* MgAgZn2 (space group I-4m2), (100) facet, t_film = 8.2 Å: PET-OMat-S (machine-learned potential) surface energy 0.81 J m⁻²
* NbCoPb (space group F-43m): LDA polycrystalline longitudinal elastic wave velocity vl 4.800 km s⁻¹, transverse sound velocity vt of the polycrystalline aggregate 2.484 km s⁻¹, ΘD (elastic) 318.7 K
* Mg4ZnSe5 (space group I-4m2), (100) facet, t_film = 8.3 Å: PBEsol valence band maximum below the vacuum level 6.17 eV
* La7Ir2Te2 (space group Imm2), neutral tellurium antisite on the iridium site, 33-atom supercell, referenced to the pure elements: HSE06 (remark: doubtful: it includes the strain energy of another functional's geometry) energy of formation -1.12 eV